Simulation summary

Cd4Te3Se (space group P-43m) was studied in PET-MAD-S 1.6 (machine-learned potential), where its Hill-averaged shear modulus G_H equals 13.55 GPa, its Young's modulus (Voigt–Reuss–Hill average) equals 36.50 GPa, its maximum phonon frequency at Γ (simulation cell) equals 156.7 cm^-1, its CdTe–CdSe mixing energy (F-43m endmembers as reference) equals 9.259 meV/atom, its Hill-averaged Poisson ratio equals 0.346 and its speed of sound (longitudinal, polycrystalline) equals 3.202 km s⁻¹.